DFT results

formula & symmetry & case & theory & result \\
\hline
orthorhombic nickel monosilicide & Pnma, no. 62 & F-O pair (F off-centre on a vacant Si site and O off-centre on a vacant Ni site), MnP type structure, 96-site supercell, 2.45 Å apart, on lattice sites 2.31 Å apart, sharing no host neighbours, F beside 3 Ni, O beside 2 Si & r2SCAN & change in the relaxation volume on pairing 0.4 Å³; largest displacement of a host atom 0.17 Å; Bader charge of F -0.72 e; shortest F-Ni distance 1.98 Å; displacement of F off the lattice site 0.70 Å; Bader charge of O -1.62 e \\
cubic copper & Fm-3m, no. 225 & Zr_Cu–F_Cu defect pair, 108 sites, pair separation 4.24 Å, site-to-site distance 3.57 Å, zero shared host neighbours & r2SCAN & change in the relaxation volume on pairing 1.2 Å³; largest displacement of a host atom 0.12 Å; Bader charge of Zr 1.49 e; shortest Zr-Cu distance 2.63 Å; displacement of Zr off the lattice site 0.03 Å; Bader charge of F -0.75 e \\
cubic cobalt & Fm-3m, no. 225 & interstitial-interstitial C–N complex, supercell: 108 sites, separation: 4.97 Å, shared host neighbors: none, Co neighbors: 6 for C, 6 for N & r2SCAN & change in the relaxation volume on pairing -0.3 Å³; largest displacement of a host atom 0.12 Å; Bader charge of C -0.96 e; shortest C-Co distance 1.86 Å; Bader charge of N -1.21 e; shortest N-Co distance 1.86 Å \\
Mo & Im-3m & Cu-H pair (Cu on Mo's site and interstitial H), 108-site supercell, 3.60 Å apart, sharing 1 host neighbour, H beside 4 Mo & r2SCAN & change in the relaxation volume on pairing 0.1 Å³; largest displacement of a host atom 0.09 Å; Bader charge of Cu -0.38 e; shortest Cu-Mo distance 2.74 Å; displacement of Cu off the lattice site 0.02 Å; Bader charge of H -0.52 e \\